Calculations on one added atom of zirconium in Zr4Al3 [P6/mmm] (having taken the site of one Al, which it pushed off) with LAK + defect scattering theory (remark: not checked against measurements; less reliable, as a host atom has left its site) yield a direction-averaged residual resistivity per atomic percent in the dilute limit of 105 μΩ cm per at.%. With RPBE + defect scattering theory, we obtain for a vacant Li site adjacent to interstitial C in Al3Li [Pm-3m] (remark: not checked against measurements; probably only metastable against splitting into two defects) a residual resistivity per atomic percent in the dilute limit of 10.3 μΩ cm per at.%. With r2SCAN + defect scattering theory, we obtain for the rearranged defect that replaces one Al with Cl in Al6Re [Cmcm] (remark: not checked against measurements; only the initial slope, as a whole at.% may add far less; less reliable, as a host atom has left its site) a direction-averaged residual resistivity per atomic percent in the dilute limit of 66.6 μΩ cm per at.%, a specific residual resistivity along the a axis (dilute limit) of 107 μΩ cm per at.%, a dilute-limit defect resistivity per at.% for current along b of 47.0 μΩ cm per at.% and a residual resistivity increase per at.% of defects along [001], dilute limit of 45.4 μΩ cm per at.%. Calculations on a vacant Zr site adjacent to interstitial O in ZrSi2 (zirconium disilicide) [Cmcm] with RPBE + defect scattering theory (remark: not checked against measurements; another form has nearly the same energy) yield a direction-averaged residual resistivity per atomic percent in the dilute limit of 71.9 μΩ cm per at.%. With r2SCAN + defect scattering theory, we obtain for an added Si atom in Ni2Al3 [P-3m1] (having taken the site of one Al, which it pushed off) (remark: not checked against measurements; less reliable, as a host atom has left its site) a direction-averaged residual resistivity per atomic percent in the dilute limit of 7.27 μΩ cm per at.%, a specific residual resistivity along the a axis (dilute limit) of 5.60 μΩ cm per at.% and a residual resistivity increase per at.% of defects along [001], dilute limit of 10.6 μΩ cm per at.%. With r2SCAN + defect scattering theory, we obtain for one added atom of rhodium in CoSi2 (cobalt disilicide) [Fm-3m] (having taken the site of one Co, which it pushed off) (remark: not checked against measurements; less reliable, as a host atom has left its site) a residual resistivity per atomic percent in the dilute limit of 9.63 μΩ cm per at.%. With RPBE + defect scattering theory, we obtain for P on Si's site near Si on Ni's site in NiSi (nickel monosilicide) [Pnma] (remark: not checked against measurements) a direction-averaged residual resistivity per atomic percent in the dilute limit of 24.8 μΩ cm per at.%. With r2SCAN + defect scattering theory, we obtain for C at a vacancy of Al near Al on Hf's site in HfAl [Cmcm] (remark: not checked against measurements; another form has nearly the same energy) a direction-averaged residual resistivity per atomic percent in the dilute limit of 56.4 μΩ cm per at.%, a specific residual resistivity along the a axis (dilute limit) of 23.6 μΩ cm per at.%, a dilute-limit defect resistivity per at.% for current along b of 78.9 μΩ cm per at.% and a residual resistivity increase per at.% of defects along [001], dilute limit of 66.7 μΩ cm per at.%. Calculations on one added atom of tantalum in Al3Ta (tantalum trialuminide) [I4/mmm] (having taken the site of one Al, which it pushed off, D022 structure) with RPBE + defect scattering theory (remark: not checked against measurements; only the initial slope, as a whole at.% may add far less; may not be converged with the cell's size; a host atom left its site as it relaxed; spin-orbit coupling would change it) yield a direction-averaged residual resistivity per atomic percent in the dilute limit of 161 μΩ cm per at.%. With r2SCAN + defect scattering theory, we obtain for a vacant Cu site adjacent to interstitial N in CuAl2 (copper dialuminide) [I4/mcm] (remark: not checked against measurements) a direction-averaged residual resistivity per atomic percent in the dilute limit of 13.0 μΩ cm per at.%, a specific residual resistivity along the a axis (dilute limit) of 13.5 μΩ cm per at.% and a residual resistivity increase per at.% of defects along [001], dilute limit of 12.0 μΩ cm per at.%.